Simulation summary

r2SCAN meta-GGA gives La₃Fe₂RuCo₆ [No. 12] an average distance between Ru and its 6 nearest neighbours of 2.420 Å and an average distance between Fe and its 6 nearest neighbours of 2.395 Å.